Within TM, Pt₃CaB [P4mm] is found to have a ΔEf of -0.62 eV per atom. Within r2SCAN+SOC, Ag₄TiMg [Cmmm] (+1.5% uniaxial deformation along [100], cell otherwise fixed) is found to have a density of states within about 0.2 eV of the Fermi energy of 0.456 states/eV per atom.